First-principles data

r2SCAN+rVV10 run on bare Ru(0001), band of the C-H stretch of CH2 bonded to C and three Ru (the higher in wavenumber of 2 such; one mode per cell) at the reacting site before the step Et* + H* → C2H6 (earlier: C2H6 dissociates at a bond to H), 1.0 nm² cell finished: ⟨d⟩ of the stretching bonds = 1.153 Å, longitudinal interatomic force constant (Cartesian IFC) of the bond = 17.2 eV/Å²
r2SCAN-D4/SMD//B3LYP-D4 run on the aqueous oxidation of the Si-Si bond of Si(OSiH3)3-SiH3 (a cluster model of silicon under its native oxide) by HO2⁻, 3 further explicit waters, etchant at 1 mol/L, multistep oxidation (remark: this method missed its lab check; rough, as its top isn't a saddle) finished: effective activation Gibbs energy at 25 °C (maximum rise above the lowest preceding minimum, reactants included) = 33.9 kJ/mol, log10(k_Eyring/s⁻¹) per bond at 25 °C with 1 mol/L etchant = 6.8
DFT (LDA) run on wurtzite AlN with Dy on 33.3% of the cation sites, stress-free, one quasi-random Al32Dy16N48 cell, single domain (remark: not checked against measurements) finished: piezoelectric stress coefficient e33 = 2.15 C/m2, piezoelectric stress coefficient e31 = -0.80 C/m2, piezoelectric stress coefficient e15 = -0.42 C/m2, substrate-clamped piezoelectric coefficient (e31,f) = -2.01 C/m2
ωB97M-V//ωB97X-D3(BJ) run on gas-phase dissociation Al(NEtMe)2⁺ → Al(NEtMe) + NEtMe⁺ (rearranged) (remark: not checked against measurements) finished: ΔE_diss(0 K) = 1.49 eV
r2SCAN+rVV10//rev-vdW-DF2 run on reaction Cu(hfac)2(g) + 2 [AlCl3]2(g) + 4 H2(g) → CuAl2(s) + 2 Al(hfac)Cl2(g) + 8 HCl(g), hfac: hexafluoroacetylacetonate (remark: this method missed its lab check, putting depositions too far uphill) finished: ΔE_elec of reaction = 5.71 eV, ΔG_rxn (200 °C, each gas at 1 bar) = 3.49 eV, ΔG_rxn (300 °C, each gas at 1 bar) = 3.04 eV, ΔG_rxn (400 °C, each gas at 1 bar) = 2.59 eV
DFT (LDA) run on anatase-phase TiO2 in which 1 Mg and 2 Sb replace Ti atoms in a cell of 8 formula units, lowest in energy of the arrangements tried, cell shape and volume relaxed, space group P2, parent anatase cell axes with a ≤ b (remark: not checked against measurements) finished: lattice constant a = 3.792 Å, b-axis lattice constant = 3.792 Å, cell length c = 9.729 Å, volume per f.u. = 34.97 Å³
a mean-field microkinetic model on rev-vdW-DF2 (worse than guessing on published processes) run on Rh(acac)3/B2H6 thermal ALD process for Rh on Rh(211), doses: 10 Pa for 2 s then 100 Pa for 10 s, with 5 s purges, acac: acetylacetonate (remark: this model missed its lab check; every site acts as a step edge in the model; the model has no sink for the precursor's carbon, so any that stays limits growth; saturation is unsure, as dense layers rebuild the surface; no growth of Rh, with solid B favoured; that may be false, as this functional puts deposition too far uphill) finished: net Rh loading per cycle at T = 200 °C = 0.00 atoms/nm², net Rh loading per cycle at T = 300 °C = 0.00 atoms/nm², net Rh loading per cycle at T = 400 °C = 0.00 atoms/nm²
DFT-r2SCAN run on Cu in Fm-3m, no. 225, Pb on Cu's site at the top of the slip by 1/2[1-10] on (110) (remark: not checked against measurements) finished: segregation energy at the site closest to the fault plane (negative = bound) = -0.349 eV